Compound & System & Theory & Remark & Ge 2p core-level binding energy shift from the defect-free crystal [eV] & Ge 2p BE shift due to initial-state effects, relative to the perfect lattice [eV] & Final-state term of the Ge 2p CLS (referenced to the defect-free bulk) [eV] \\
\hline
Ge & P-Si pair (P_Ge–Si_Ge), at the measured lattice, charge +1, atom: Ge with 1 P at 2.43 Å and 3 Ge at 2.46 to 2.47 Å, 2.4 Å from the defect & r2SCAN ΔSCF & such values missed their lab check; one k-point can split like atoms by about 0.3 eV & 0.61 & 0.57 & 0.04 \\